tetragonal Sr$_2$PdPt$_3$Ga$_4$ (P-4m2) by r²SCAN → states at the Fermi level 0.46 per eV per atom
triclinic C$_{26}$H$_{24}$N$_2$O$_6$ (P-1) by r²SCAN+rVV10 → elastic constant (C11) 14.3 GPa, elastic constant (C12) 12.3 GPa, elastic constant (C13) 11.3 GPa, elastic constant (C22) 22.8 GPa, elastic constant (C23) 7.5 GPa, elastic constant (C33) 29.8 GPa
tetragonal LaMg$_{11}$ (I4$_1$/amd) by r²SCAN → energy of formation -0.05 eV/atom
hexagonal Zr$_5$CuGe$_3$ (P6$_3$/mcm) by r²SCAN → mean interband ε2 from 800 to 2500 nm 25
tetragonal SrCo$_4$Ga$_8$ (I4/mmm) by r²SCAN → energy of formation -0.20 eV/atom
YbUSi2O7 (C2) by HSE06 → calculated band gap 0.28 eV
hexagonal Lu$_3$Rh$_9$Sn$_3$Si$_2$ (P-62m) by r²SCAN → electrons per atom (filled shells, Sn 5s) 1.3, band centre from the Fermi level (filled shells, Sn 5s) -8.64 eV, electrons per atom (filled shells, Sn 5p) 2.6, band centre from the Fermi level (filled shells, Sn 5p) -3.96 eV, electrons per atom (filled shells, Si 3p) 2.7, band centre from the Fermi level (filled shells, Si 3p) -4.70 eV
hexagonal Mn$_4$ZnC$_2$P (P-6m2) by r²SCAN → colour CIELAB (L*) 78, colour CIELAB (a*) 1, colour CIELAB (b*) 5, colour CIELAB (C*) 6
tetragonal Sc$_2$Mg$_2$Ag$_2$CdTl (P-4m2) by r²SCAN → width of hyperbolic range 0.00 eV, mean interband ε2 from 800 to 2500 nm 33
cubic TlAg$_3$ZrSe$_4$ (P-43m) by HSE06 → calculated least direct gap 3.09 eV, calculated band gap with spin-orbit coupling 2.46 eV, calculated least direct gap with spin-orbit coupling 3.00 eV
tetragonal Pu$_2$Hf$_2$O$_5$S$_2$ (I4/mmm) by r²SCAN → volume 17.0 Å³/atom
HfCuBi (Pmma) by r²SCAN+rVV10 (remark: elastically unstable) → density 11.1 g/cm³